Computed values

## (120)-oriented CaPt7S8O32 surface [P-1]
r²SCAN results
remark: may be polar
E_surf: 0.67 J/m2

## (110)-oriented SnGaCo2 surface [Fm-3m]
r²SCAN results
E_surf: 1.10 J/m2

## (01-12)-oriented CuCs3S2 surface [R-3c]
r2SCAN+rVV10 results
remark: perhaps lowered by a distortion
E_surf: 0.31 J/m2

## (02-21)-oriented Cs3P2I9 surface [P-3m1]
r2SCAN+rVV10 results
E_surf: 0.23 J/m2

## (100)-oriented ZrCd8Ag16Si7S32 surface [Cm]
r²SCAN results
E_surf: 0.22 J/m2

## (310)-oriented Cu3Y3Sb4 surface [I-43d]
r2SCAN+rVV10 results
remark: may be polar
E_surf: 1.27 J/m2

## (211)-oriented Ru2ZrHf surface [Fm-3m]
r²SCAN results
E_surf: 2.58 J/m2

## B20 FeGe [P213], (100) surface
r²SCAN results
E_surf: 1.17 J/m2

## (10-10)-oriented Pd6NaAs4 surface [P-6m2]
r²SCAN results
E_surf: 0.81 J/m2

## ZnAlAsS [R3m], (11-20) surface
r²SCAN results
E_surf: 0.66 J/m2

## (101)-oriented Pt31PdS32 surface [Immm]
r²SCAN results
remark: may be polar
E_surf: 1.10 J/m2

## (102)-oriented MoHfSi surface [Pnma]
r²SCAN results
E_surf: 2.71 J/m2